Simulation summary

We ran DFT (r2SCAN) on a free-standing 2D crystal of CrTe2 (chromium ditelluride) and found that its electronic DOS in a window of about ±0.2 eV centered on the Fermi energy is 0.425 states/eV per atom, its spin polarization P close to the Fermi level is 48.36 % and its maximum local spin moment is 3.101 Bohr magnetons.